{"formula": "YNiSi", "sg": "Pnma", "case": "(100)-oriented surface, Y-terminated, with NiSi beneath", "xc": "r²SCAN", "E_vac − EF [eV]": 2.4}
{"formula": "AlN", "sg": "F-43m", "case": "oxygen replacing nitrogen", "xc": "DD-RSH-CAM", "charge-state transition level (+1/0) referenced to the VBM [eV]": 5.49, "donor ionization energy (+1/0) [eV]": 0.08}